Calculated properties

CsNiCl3-type Br3CdCs
functional: r²SCAN+rVV10
nearest-neighbour bond length d(Cd–Br): 2.78 Å
nearest-neighbour bond length d(Cs–Br): 3.82 Å

BaO8Sr2V2 (#166)
functional: DFT-r2SCAN
nearest-neighbour bond length d(V–O): 1.71 Å
nearest-neighbour bond length d(Sr–O): 2.50 Å
nearest-neighbour bond length d(Ba–O): 2.71 Å

BiSe3Te (#11)
functional: r²SCAN+rVV10
nearest-neighbour bond length d(Te–Se): 2.47 Å
nearest-neighbour bond length d(Bi–Se): 2.87 Å

ilmenite-type O3SbTl
functional: r²SCAN+rVV10
nearest-neighbour bond length d(Sb–O): 2.00 Å
nearest-neighbour bond length d(Tl–O): 2.54 Å